[r²SCAN+rVV10] hydroxylated α-cristobalite SiO2(101) (single silanols, 4.9 OH/nm²), reaction O-In(NMe2)2* + H2O → O-In(NMe2)(OH)* + HNMe2 (co-reactant's ligand exchange; following O-H* + In(NMe2)3 → O-In(NMe2)2* + HNMe2; the grafted In is bonded to one O and one OH of the surface), 1.63 nm² supercell (remark: the starting surface has a lower form): In-O distance at the transition state (a bond that the reaction forms) = 2.46 Å, H-O distance at the transition state (a bond that the reaction forms) = 2.11 Å, H-N distance at the transition state (a bond that the reaction forms) = 1.46 Å, O-H distance at the transition state (a bond that the reaction breaks, shorter of two) = 0.98 Å, O-H distance at the transition state (a bond that the reaction breaks, longer of two) = 1.10 Å, In-N distance at the transition state (a bond that the reaction breaks) = 2.12 Å
[r²SCAN+rVV10] bare (001) surface of monoclinic WO3, reaction InMe3 → InMe2* + Me* (dissociative adsorption), 1.08 nm² surface cell (remark: the saddle covers only a later part of the step): In-O distance at the transition state (a bond that the reaction forms) = 2.67 Å, C-W distance at the transition state (a bond that the reaction forms) = 2.22 Å, In-C distance at the transition state (a bond that the reaction breaks) = 3.01 Å, lower bound on the transition state's imaginary frequency = 26 cm-1